Calculated properties

* In2TeS2 in I4_1md, no. 109: HSE06 theoretical minimum vertical gap between the valence and conduction bands 2.51 eV, theoretical band-gap energy (incl. SOC) 2.38 eV
* BeCdGe2As4 in I-4: r2SCAN volume 22 A^3/atom
* RbAg3Cd2 in P6/mmm, no. 191: r2SCAN E_f 0.0 eV per atom
* Cu7Be in Fm-3m, no. 225: r2SCAN shear elastic modulus 55 GPa, elastic modulus (E) 149 GPa
* (100) Zn2SiSe4 surface in I-4, no. 82: r²SCAN+rVV10 surface formation energy 0.6 J/m2
* K2Hg2NiBr8 in C2/m: r²SCAN+rVV10 shear elastic modulus 8 GPa, elastic modulus (E) 21 GPa
* Zr3Pt3Sb4 in I-43d, no. 220: r²SCAN+rVV10 crystal density 10.72 g/cm³, energy above the convex hull of competing phases 37 meV/atom, atomisation energy per atom 5.66 eV per atom
* ZrS3 in P2_1/m, no. 11, neutral sulfur-site vacancy, S-rich growth conditions: r²SCAN+rVV10 ΔE_f 0.7 eV
* (110) Sc12Co6In surface in Im-3, no. 204: r2SCAN work function φ 3.6 eV
* (100) In7TaSe20 surface in P1, no. 1: r²SCAN+rVV10 surface formation energy 0.2 J/m2
* DyIr6B4 in Pmmm, no. 47: r2SCAN shear elastic modulus 116 GPa, elastic modulus (E) 299 GPa
* Ag2ZnSiTe4 in I-4: r²SCAN+rVV10 crystal density 5.80 g/cm³, energy above the convex hull of competing phases 1 meV/atom, atomisation energy per atom 3.05 eV per atom
* UFeZn2 in P21/m: r2SCAN shear elastic modulus 50 GPa, elastic modulus (E) 129 GPa
* LaCuTeS in P2_1/c, no. 14: r2SCAN crystal density 6.33 g/cm³, energy above the convex hull of competing phases -10 meV/atom, atomisation energy per atom 4.77 eV per atom
* CaAl2O4 in Cmcm, no. 63: r2SCAN crystal density 3.95 g/cm³, energy above the convex hull of competing phases 91 meV/atom, atomisation energy per atom 6.18 eV per atom [measured: CaAl2O4 (monoclinic, P21/c): density 2.89 g/cm³]
* K2CuSb in Cmcm: HSE06 theoretical minimum vertical gap between the valence and conduction bands 1.98 eV, theoretical band-gap energy (incl. SOC) 1.74 eV
* MgTi16Fe15 in Fm-3m, no. 225: r2SCAN net magnetic moment μ 0.0 Bohr magnetons per atom
* LiTa2N3 in Immm, no. 71: r2SCAN volume 10 A^3/atom
* AlTaO4 in C2/m, no. 12: the study of doping limits (r²SCAN, against HSE06's band edges) n-type doping limit (E_CBM − E_F) 0.14 eV, p-type doping limit above the VBM 1.85 eV
* (001) Mg4VO5 surface in I4/m, no. 87: r²SCAN+rVV10 depth of the conduction band minimum below the vacuum level in semilocal DFT -0.18 eV, ionization energy (IE) calculated with a semilocal XC functional 1.90 eV
* TlP5 in Pmc2_1, no. 26: HSE06 theoretical band-gap energy 1.7 eV
* KMgSb in P4/nmm, no. 129: G0W0 from r²SCAN one-shot GW band gap 2.46 eV
* (100) W surface in Pm-3n, no. 223: r2SCAN work function φ 4.6 eV [measured: W (Im-3m): work function 4.53 eV (single crystal, (100) face)]
* BaGa2GeS6 in P1, no. 1: a fit to the RPA's screening (on r²SCAN's bands) inverse screening length 1.25 Å⁻¹